DFT results

crystal & space group & system & theory & result & expt. \\
\hline
zinc-blende InP & F-43m & -1.5% biaxial strain in the (001) plane & DFT-PBEsol & D_calc 4.832 g/cm3; average nearest-neighbor distance 2.535 Å; shortest In–neighbor distance in the first coordination shell 2.535 Å; maximum first-shell bond length around indium 2.535 Å; (001) out-of-plane strain 1.652 % & unstrained InP (cubic -43m, F-43m): density = 4787 kg/m³ \\
ScInN2 & P3m1 & - & PET-OMat-S (machine-learned potential) & volume per atom 15.3 A^3/atom & - \\
CdPbS2 & P-4m2 & - & DFT (LDA) & directional harmonic mean hole mass ⟨1/m_h*⟩⁻¹ 0.803 m_e & - \\
Zr2CN & P4/mmm & - & PET-OMAD-S (machine-learned potential) & Hill-averaged shear modulus G_H 152.6 GPa; VRH-averaged elastic modulus E 375.1 GPa; highest Γ-point phonon frequency of the simulation cell 557.2 cm^-1; mixing enthalpy with respect to Fm-3m ZrC and Fm-3m ZrN -58.72 meV per atom; VRH Poisson's ratio 0.229; longitudinal sound velocity v_l (polycrystalline) 7.835 km/s & - \\
TaNb2 & Fd-3m & - & PET-MAD-S 1.6 (machine-learned potential) & volume per atom 18.4 A^3/atom & - \\
Ti2CuAl & P3m1 & - & DFT-r2SCAN & theoretical energy gap 0.00 eV & - \\
WRu2In & Fm-3m & on the lattice of WRu2Al & PET-MAD-S 1.6 (machine-learned potential) & longitudinal sound velocity v_l (polycrystalline) 5.596 km/s; transverse sound velocity v_t of the polycrystalline aggregate 2.386 km/s; Θ_D (elastic) 331.5 K & - \\
B1 SrSe & - & biaxially strained by -1.2% in the (001) plane & DFT-HSE06 & theoretical direct gap E_g,dir 3.618 eV & unstrained SrSe (NaCl type, Fm-3m): smallest direct gap = 4.47 eV (single crystal, 2 K, direct gap at X point) \\
Pt2Al3 & P-3m1 & -0.5% strain applied along the [0001] axis & MEAM (force field) & volume per atom 16.2 A^3/atom & - \\
GaSb-I & - & -2% strain applied along the [001] axis & DFT-PBEsol & Θ_D (elastic) 255.4 K & unstrained GaSb (F-43m): Debye temperature = 266 K (referred to 0 K) \\
HfTaC2 & P-3m1 & - & SevenNet-l3i5 (machine-learned potential) & enthalpy of formation -0.42 eV atom⁻¹ & - \\
Cu3Sn & Fm-3m & on the lattice of Cu3Al & DFT-r2SCAN & average nearest-neighbor distance 2.504 Å; average distance from the Sn site to its 8 nearest neighbors 2.504 Å & - \\